Computed values

* amorphous InZnO_x (In/Zn = 1/3), O atom (bonded to 5 Zn; to 4 Zn without the defect; 2.61 Å from the defect) at interstitial H (charge -1; as H on metal; nearest metals Zn at 1.7 Å, Zn at 1.8 Å, Zn at 2.5 Å, Zn at 2.6 Å and Zn at 3.0 Å): DFT (r2SCAN) (remark: not checked against measurements; a learned potential made the glass; usually not the lowest form at this charge; includes a lasting rearrangement of the glass; without the cell's charged background, about 0.2 eV higher per unit of positive charge; with the core hole its sign may differ) initial-state O 1s binding-energy shift (relative to its element's mean in the defect-free film) -0.22 eV, initial-state O 1s binding-energy shift (relative to the same atom without the defect) 0.09 eV
* quartz (SiO2) in P3221, hydrogen-vacancy pair (H_{i}–V_{Si}), q = -1: DFT (r2SCAN) (remark: such values missed their lab check; the frozen core may make Si's shifts 10 to 20% too large) initial-state Si 2p binding-energy shift from the perfect crystal (one atom 2.7 Å from the defect's centre) -1.34 eV, initial-state Si 2p binding-energy shift from the perfect crystal (one atom 2.8 Å from the defect's centre) -1.96 eV, initial-state Si 2p binding-energy shift from the perfect crystal (one atom 3.0 Å from the defect's centre) -0.07 eV, initial-state Si 2p binding-energy shift from the perfect crystal (one atom 3.1 Å from the defect's centre) -0.01 eV
* second transition state for cleavage of the Si–N bond in the SiCN cluster model Si(CH3)2(NH2)-NHSiH3 by HF2⁻ in water, 3 further explicit waters, etchant at 1 mol/L, associative path; at this point: 2 H transfers: ωB97M-V/SMD//B3LYP-D4 Si-N Wiberg bond order (bond to the leaving group) 0.61, intrinsic atomic orbital charge on the central Si 1.64 e, intrinsic atomic orbital charge on the leaving N -0.98 e
* polar Pca2₁ phase of Hf0.5Zr0.5O2 with 6.25 cat.% Gd and compensating vacancies on 1.56% of O sites, εxx = εyy = -1% referred to the polar phase's (001) plane, this phase's own lowest-energy orientation, one SQS realization, Hf15Zr15Gd2O63: HSE06 on r2SCAN+rVV10 geometries (remark: not checked against measurements; 4f levels left out) theoretical band gap (counting any defect levels) 4.89 eV
* isolated V adatom on single-layer MoS2: r2SCAN+rVV10 (remark: this method missed its lab check on barriers) hopping diffusion barrier in the easiest direction 0.668 eV
* perovskite SrTiO3 with 2 Nb for Ti and 1 Sr vacancy in 8 formula units, lowest arrangement found, stress-free, space group P2, pseudocubic axes a ≤ b ≤ c: r2SCAN+rVV10 (remark: not checked against measurements; omits the quantum motion that keeps real SrTiO3 non-polar; includes local shifts around the defects) mean polar displacement of Ti along a 0.000 Å, mean polar displacement of Ti along b 0.000 Å, mean polar displacement of Ti along c 0.101 Å
* Ta(NH2)F4(a) + H(a) → Ta(NH2)F3(a) + HF(a) on an ε-TaN(10-11) slab terminated by N atoms: harmonic transition-state theory on RPBE//rev-vdW-DF2 (remark: a reactant or product has no intact minimum) log10 of the forward rate constant in s⁻¹ (200 °C, per site at unit coverages) -9.9, log10 of the forward rate constant in s⁻¹ (300 °C, per site at unit coverages) -5.8, log10 of the forward rate constant in s⁻¹ (400 °C, per site at unit coverages) -2.9
* isolated neutral Ta–Ir atom pair, lowest-energy state found, with respect to the isolated atoms: scalar-relativistic r2SCAN (remark: not checked against measurements) interaction energy (0.45 Å apart) 7420.0 eV, interaction energy (0.5 Å apart) 5216.9 eV, interaction energy (0.6 Å apart) 2631.1 eV, interaction energy (0.7 Å apart) 1425.7 eV, interaction energy (0.8 Å apart) 806.5 eV, interaction energy (0.9 Å apart) 467.7 eV
* gas-phase ligand exchange Ir(Me-amd)(CO)2 + BH3 → IrH(CO)2 + BH2N(C(CH3)(NCH3))(CH3), Me-amd: N,N'-dimethylacetamidinate: PBE0-D3(BJ)//ωB97X-D3(BJ) (remark: not checked against measurements) transition-state enthalpy at 298 K (relative to the separated reactants, singlet path, step 1 of 2) -108.8 kJ/mol
* diamond (C), substitutional tungsten dopant, energetically preferred configuration in each charge state: hybrid DFT (HSE06) change in formation energy at a hydrostatic volume change of -1.5% (charge +1, Fermi level at the valence band top) 663 meV, change in formation energy at a hydrostatic volume change of +1.5% (charge +1, Fermi level at the valence band top) -646 meV, change in formation energy at -2% biaxial strain in the (001) plane in the most favourable orientation (charge +1, Fermi level at the valence band top) 1454 meV, change in formation energy at +2% biaxial strain in the (001) plane in the most favourable orientation (charge +1, Fermi level at the valence band top) -1392 meV, change in formation energy at -1% strain under uniaxial stress along [110] in the most favourable orientation (charge +1, Fermi level at the valence band top) 338 meV, change in formation energy at +1% strain under uniaxial stress along [110] in the most favourable orientation (charge +1, Fermi level at the valence band top) -347 meV
* Gd impurity replacing Zr at the 180° DW on (010) in the polar o-phase (Pca2_1) of ZrO2, tetragonal mode preserved across the wall, polar layers in registry, charge state -1, defect at (0, 0, 0) in the nonpolar parent cell, one defect per 54 Å² of wall: r2SCAN on r2SCAN+rVV10 geometries (remark: not checked against measurements; uncorrected for its images' field, which can attract the wall) size of its energy difference between the two domains 0.001 eV
* gas-phase reaction TiH(OMe)3 → Ti(OMe)3 + H: ωB97M(2)//PBE0-D3(BJ) (remark: not checked against measurements) bond dissociation enthalpy at 298 K 251.8 kJ/mol
* hydroxylated monoclinic HfO2(-111) with terminal and bridging OH densities of 2.3 and 2.3 nm⁻² respectively, band of the torsion of OH bonded to Hf (mixed with the motion of the slab's own bonds; one mode per cell) at the reacting site before the step O-H* + WF6 → O-WF5* + HF, cell area 1.3 nm²: rev-vdW-DF2 (remark: not checked against measurements; less sure, as it couples to atoms that were held) infrared intensity (per cell, field normal to the surface) 17 km/mol
* one additional Ga atom in an amorphous borosilicate network with four B atoms per 15 Si atoms, EF = (E_VBM + E_CBM)/2: PBEsol on r2SCAN geometries (remark: not checked against measurements; the glass is a bond-switching model) most stable charge state 1 e
* isolated neutral Co–Tl atom pair, lowest state identified, spin-unrestricted SCF: scalar-relativistic ωB97M-V (remark: unlike r2SCAN's) net number of unpaired spins (0.4 Å apart) 0.00, net number of unpaired spins (0.8 Å apart) 0.00
* perovskite SrTiO3 with 1 Zn for Sr in 4 formula units, stress-free, space group Pm: r2SCAN+rVV10 (remark: not checked against measurements) largest displacement of O from its ideal site 0.58 Å